Computed values

| compound | symmetry | functional | As–neighbour distance averaged over the 6 closest atoms [Å] | P–neighbour distance averaged over the 6 closest atoms [Å] |
|---|---|---|---|---|
| As$_3$PTe$_6$ | Cm | rVV10 | 2.984 | 2.967 |